Computed values

harmonic transition-state theory on RPBE//rev-vdW-DF2 run on decomposition of HCOOH* into CHOH* and O* over Ru(0001) with MeCp preadsorbed at 1.9 × 10¹⁴ cm⁻², slab area 1.59 × 10⁻¹⁴ cm² per cell (remark: an adsorbed state may be short-lived) finished: log10 of the reverse rate constant in s⁻¹ at 300 °C, per site at unit coverages = 3.3
harmonic transition-state theory on rev-vdW-DF2 run on the reaction MoO(EtCp)* → Mo(EtCp)* + O* on Mo(110) (remark: this method missed its lab check on barriers; an adsorbate's ring lies on the surface, and has nearly left its metal) finished: log10 of the reverse rate constant in s⁻¹ at 300 °C, per site at unit coverages = 5.3
harmonic transition-state theory on RPBE//rev-vdW-DF2 run on CH₃CH₂OH* dissociation to CH₂CH₂OH* and H* on the Ir(111) surface at a Cp precoverage of 1.9 nm⁻², slab area 1.61 × 10⁻¹⁴ cm² per cell (remark: the layer has a lower arrangement that the search missed) finished: log10 of the reverse rate constant in s⁻¹ at 300 °C, per site at unit coverages = 5.8
harmonic transition-state theory on RPBE//rev-vdW-DF2 run on elementary step Si₃H₈* ⟶ SiH₃SiH₂* + SiH₃* on CoSi₂(111) (Si termination) precovered with 1.8 PF₃/nm², slab area 1.12 × 10⁻¹⁴ cm² per cell (remark: an adsorbed state may be short-lived) finished: log10 of the reverse rate constant in s⁻¹ at 300 °C, per site at unit coverages = -6.8
harmonic transition-state theory on RPBE//rev-vdW-DF2 run on Rh(cycloocta-1,5-diene)(C5H5)_ads + O_ads → Rh(cyclo[CCH₂CH₂CHCHCH₂CH₂CH])(C5H5)_ads + OH_ads on the (100) facet of rhodium, cod: 1,5-cyclooctadiene (remark: an adsorbate's ring lies on the surface, and has nearly left its metal) finished: log10 of the reverse rate constant in s⁻¹ at 300 °C, per site at unit coverages = -8.0